Simulation summary

At the HSE06 with spin–orbit coupling level, In0.0625Al0.3125Ga0.625As/In0.3125Ga0.6875As on In0.375Al0.625As(001) shows an electron barrier from the first layer into the second of -0.453 eV, a hole barrier from the first layer into the second of -0.104 eV, a calculated first layer's gap of 1.28 eV and a calculated second layer's gap of 0.719 eV.